DFT results

We ran r2SCAN on CuScSnS3 (#63) and found that its avg. Bader vol. (Cu) is 12.1 Å³, its avg. Bader vol. (Sc) is 10.1 Å³, its avg. Bader vol. (Sn) is 21.1 Å³ and its avg. Bader vol. (S) is 24.4 Å³.
We ran r2SCAN+U on AgCoRhF6 (#149) and found that its electron effective mass in the ab plane is 4.7 m_e and its c-axis electron effective mass is 2.6 m_e.
We ran r2SCAN + SOC on Ba4PoSe3 (#47) and found that its spin-orbit-induced spin splitting in the valence band is 0.00 meV, its coefficient α of the SOC-induced valence-band spin splitting is 0.00 eV Å, its conduction band spin-splitting energy is 0.00 meV and its coefficient α of the linear-in-k spin splitting in the conduction band is 0.00 eV Å.
When CaZnH4 (#63) is calculated with r2SCAN, the Zn quadrupolar coupling constant C_Q (absolute value) is 10.0 MHz and the frequency of the uppermost Zn NQR line is 2.69 MHz.